We ran PET-MAD-S 1.6 (machine-learned potential) on Cs<sub>2</sub>AsF<sub>5</sub> in I4mm, no. 107 and found that its minimum optical phonon frequency ω<sub>min</sub> at the Γ point (imaginary modes negative) is 53.00 1/cm.
We ran r2SCAN on ordered In<sub>0.125</sub>Ga<sub>0.375</sub>Al<sub>0.5</sub>P in R3m, no. 160 and found that its volume per atom is 21.1 Å3/atom.